At the PBEsol level, NaBO2 (P21/c) shows a ρ of 2.44 g/cm³. As measured, NaBO2 (R-3c) has a density of 2464 kg/m³, or 2.464 g/cm³ (298 K). According to r2SCAN, K2Cu2NiO4 (C2/m, No. 12) has a ρ of 3.82 g/cm³, a decomposition energy ΔEd (compound minus competing phases) of 45 meV per atom and a cohesive energy per atom of 3.93 eV/atom. According to PBE, CsCaPS4 (P2_1, No. 4) has a ρ of 2.74 g/cm³, a decomposition energy ΔEd (compound minus competing phases) of -37 meV per atom and a cohesive energy per atom of 3.79 eV/atom. At the r²SCAN+rVV10 level, Ni2PdS6 (P21/c) shows a ρ of 4.39 g/cm³, a decomposition energy ΔEd (compound minus competing phases) of 86 meV per atom and a cohesive energy per atom of 3.97 eV/atom.